Computed values

| compound | space group | case | method | remark | result |
|---|---|---|---|---|---|
| gas-phase dissociative ionization e⁻ + Ti(MeCp)Cl3 → TiCl3⁺ + MeCp + 2 e⁻ | - | - | r2SCAN-D4//ωB97X-D3(BJ) | not checked against measurements | thermochemical reaction threshold ΔE(0 K) 11.87 eV |
| SiClI3* → SiClI2* + I* on Co/Si-terminated CoSi(100) | - | - | rev-vdW-DF2 | not checked against measurements; an adsorbate has partly split | reaction energy E_rxn, non-interacting separate adsorbates -0.57 eV |
| MeSH adsorbed on bare Si(100), with buckled dimers (p(2×2)) | - | adsorbed as the whole molecule, 0.85 per square nanometre | rev-vdW-DF2//r2SCAN+rVV10 | the same calculation in r2SCAN+rVV10 missed its lab check; at best metastable, as a reacted form is lower in r2SCAN+rVV10 | adsorbate binding energy E_b (more negative = stronger binding) -1.21 eV |
| fluorinated α-Al2O3(0001), with 15.3 F per nm² | - | reaction AlH* + 2 F* → Al vacancy + AlHF2(g) at a top Al atom (originally bonded to 3 O and 3 F), 1.37 nm² cell | RPBE//r2SCAN+rVV10 | not checked against measurements | E_des(etch product) 2.19 eV |
| gas-phase reaction Al(CH3CH(CH3)O)(CH3)2 + HOSiH2OSiH2OH → Al(OSiH2OSiH2OH)(CH3CH(CH3)O)(CH3) + CH4 | - | path: direct proton transfer from the second OH; second reactant: a molecular model of a pair of neighbouring silanols; surface modeled: silica | ωB97M-V//ωB97X-D3(BJ) | - | Eckart tunneling correction factor for the highest transition state at 100 °C 1; Eckart tunneling correction factor for the highest transition state at 200 °C 1; Eckart tunneling correction factor for the highest transition state at 300 °C 1; Eckart tunneling correction factor for the highest transition state at 400 °C 1 |
| amorphous indium gallium zinc oxide with an atomic ratio of In:Ga:Zn = 2:1:1 | - | O atom (bonded to 2 In and 1 Ga; 3.45 Å from the defect) at interstitial H (charge -1; as a hydroxyl; nearest metals In at 2.5 Å, In at 2.7 Å, Zn at 2.8 Å, Zn at 2.8 Å and In at 2.9 Å) | DFT-r2SCAN | such values missed their lab check; a learned potential made the glass; the structure isn't a minimum in HSE06; metals trap two of the electrons, and in HSE06 such forms are almost never as stable as charge +1; includes a lasting rearrangement of the glass | C_Q(¹⁷O) 4.97 MHz; asymmetry parameter of the nuclear quadrupole interaction 0.16 |
| amorphous indium-gallium oxide (1:2 In:Ga) | - | O atom (bonded to 2 In and 2 Ga; to 2 In and 1 Ga without the defect; 3.79 Å from the defect) at interstitial H (charge -1; as a hydroxyl; nearest metals Ga at 2.3 Å, Ga at 2.5 Å, In at 2.7 Å, Ga at 2.9 Å and In at 3.1 Å) | LAK on r2SCAN geometries | such values missed their lab check; a learned potential made the glass; metals trap two of the electrons, and in HSE06 such forms are almost never as stable as charge +1 | C_Q(¹⁷O) 1.60 MHz |
| beta-Ga2O3 | C2/m | interstitial N, charge 0, at a 3-fold site of O, C1 symmetry | DFT-r2SCAN | - | bond length r(N–O) in the defect centre 1.328 Å; net spin magnetic moment 1 μ_B |
| wurtzite AlN | P63mc | Ru on Al's site, net spin 2 μB at charge -1 and 3 μB at charge -2 | DD-r2SCAN + one-dimensional multiphonon theory with HSE06 coupling | the spin is unsure; a lower electronic state was found; the carrier changes its orbital on the way; other routes probably dominate; such values missed their lab check badly, and real capture can be far faster | σ_n (direct multiphonon, 300 K, q = -1) 3.7e-23 cm² |
| amorphous indium gallium zinc oxide with an atomic ratio of In:Ga:Zn = 3:1:2 | - | O atom (bonded to 1 In, 1 Ga and 1 Zn at 1.82 to 2.08 Å), quenched sample no. 3, free of defects | DFT-r2SCAN | such values missed their lab check; a learned potential made the glass | C_Q(¹⁷O) 4.86 MHz; asymmetry parameter of the nuclear quadrupole interaction 0.65 |
| amorphous indium gallium zinc oxide with an atomic ratio of In:Ga:Zn = 3:1:1 | - | O atom (bonded to 3 In; 3.01 Å from the defect) at an O vacancy holding two H (charge +2; as one H on metal and a hydroxyl; the missing O was bonded to 3 In and 1 Ga; nearest metals Ga at 1.7 Å, In at 2.3 Å, In at 2.6 Å, In at 2.9 Å and In at 3.3 Å) | DFT-r2SCAN | not checked against measurements; a learned potential made the glass; without the cell's charged background, about 0.2 eV higher per unit of positive charge; with the core hole its sign may differ | O 1s XPS binding energy shift (initial-state approximation) referenced to the mean of all O sites in the defect-free film -0.47 eV; initial-state contribution to the O 1s binding energy shift, referenced to the same atom with no defect present -0.03 eV |
| outward N diffusion at Ru(0001) | - | 1.7 N atoms/nm², from the most stable subsurface site within 2.15 Å of the surface to the most stable surface site | r2SCAN+rVV10 on rescaled rev-vdW-DF2 geometries | - | overall energy barrier without zero-point correction 0.57 eV |
| the gas-phase dissociation SiH3(OAc)⁺ (in loosely held pieces) → SiH2(OAc) + H⁺ | - | - | ωB97M-V//ωB97X-D3(BJ) | not checked against measurements | D(0 K) 7.59 eV |
| cubic Ni3Si | Pm-3m, #221 | Si_Ni-V_Ni pair | DFT-PBEsol | the same calculation in r2SCAN missed its lab check on diffusion in compounds | activation energy for migration 1.03 eV; activation energy for diffusion (formation + migration), stoichiometric crystal at 300 °C 3.66 eV |
| Sn_Si in RhSi(011) (MnP type, Si termination, depth 2.6 Å) | - | axis convention b < a < c | rev-vdW-DF2 | - | height h of Sn above the top atoms of the bare surface -2.35 Å; Δr(Sn) relative to the lattice site 0.21 Å; distance between Sn and the closest Rh atom 2.57 Å; distance between Sn and the closest Si atom 2.84 Å; Bader effective charge of Sn 0.79 e; maximum displacement of the host atoms 0.47 Å |
| cubic Y2O3 | Ia-3 | N on O's site next to a vacancy of O, charge +1, atom: O with 4 Y at 2.23 to 2.40 Å, 2.8 Å from the defect | PBEsol ΔSCF on r2SCAN geometries | such values missed their lab check | O 1s binding energy shift with respect to the pristine bulk 0.48 eV |
| gas-phase reaction SnMe3(NiPr2) → SnHMe3 + iPrN=CMe2 | - | - | PBE0-D3(BJ) | not checked against measurements | reaction enthalpy ΔH_r at T = 298 K 66.0 kJ mol⁻¹; ΔrS(298 K, 1 bar) 186 J/(mol K) |
| Al on the Ru site at the coincidence interface between RuAl(110) and N-terminated TiN(111) | - | antisite coverage of 1 per 1.64 nm², lattice matching 13:21 (surface cells), θ = 11.3°, ε(TiN) = 1.7%, -1.2% | DFT-PBEsol | the same calculation in r2SCAN missed its lab check; an idealized interface, with no sites tried inside the TiN | Rice–Wang change in the work of separation per antisite atom on the RuAl fracture surface (negative if embrittling) 0.25 eV |
| the gas-phase dissociative electron attachment e⁻ + GaMe3(NHMe2) → GaMe3⁻ + HNMe2 | - | - | r2SCAN-D4//ωB97X-D3(BJ) | not checked against measurements | thermochemical reaction threshold ΔE(0 K) 0.92 eV |
| reaction C2* → 2 C* on Si-terminated hexagonal MoSi2(10-11) | - | - | RPBE//rev-vdW-DF2 | the surface itself rearranges; a lower path, on which other bonds change too, may exist | activation energy from the adsorbed reactant 2.08 eV |
| clean monoclinic HfO2(-111) surface | - | surface O atom (bonded to H and 2 Hf; donating an H bond to S; 0.1 Å above the adsorbate-free surface's top heavy atom) beside reacted EtSH (split into C2H5S (on Hf) and H (on O)), adsorption density 0.76 nm⁻² | HSE06 ΔSCF on r2SCAN+rVV10 geometries | its lab check passed, but had no case like this; other products may be lower | O 1s binding energy (referenced to the vacuum level of the adsorbate-free surface, calibrated to one measured line) 536.83 eV; O 1s core-level shift with respect to the substrate line 1.35 eV |
| phosphorus–mercury neutral-atom pair in isolation | - | lowest state found, impact parameter b = 0, vs. E_cm | scalar-relativistic Hartree-Fock | not checked against measurements | distance of closest approach at 1 eV 2.286 Å; distance of closest approach at 3 eV 1.981 Å; distance of closest approach at 10 eV 1.657 Å; distance of closest approach at 30 eV 1.367 Å; distance of closest approach at 100 eV 1.076 Å; distance of closest approach at 300 eV 0.838 Å |
| a shorted capacitor of polar (Pca21) Hf0.5Zr0.5O2 (001) between Si-ended CoSi2(001) electrodes | - | 8 cation planes thick, ordered alloy, fluorite-type CoSi2 strained to fit the film, abrupt single-domain model, polarization counted from cubic fluorite, with 1 O removed for each outermost cation at its top interface, polarized toward the top interface | r2SCAN+rVV10 | not checked against measurements; the electrode is strained by up to 5.1% | change in electron barrier height at the top interface relative to the stoichiometric interface -1.07 eV |
| rutile TiO2 with 1 Si for Ti in 8 formula units | - | stress-free, space group C2/m, the ideal rutile cell's axes a ≤ b, single domain at 0 K and fixed strain | r2SCAN+rVV10 with PBEsol's Born charges and ε∞ | this method missed its lab check; undoped rutile TiO2 comes out much too soft | differential permittivity along c averaged over fields from −1 to +1 MV/cm 115; ΔP_c at 1 MV/cm 10.09 μC cm⁻²; energy stored per unit volume in a 1 MV/cm field parallel to c 4.96 J/cm³ |